Simulation summary

formula	symmetry	system	functional	result
SnCaP₂	I4̄2d	-	DFT (r2SCAN)	lowest q = 0 optical phonon frequency ν_opt (minus sign if imaginary) 76.65 1/cm; ε∞ (isotropic average) 8.213; long-wavelength index of refraction (isotropic average) 2.866
H₂HgNCl	Pmma	-1% [010] uniaxial strain	rVV10	lowest q = 0 optical phonon frequency ν_opt (minus sign if imaginary) 42.81 1/cm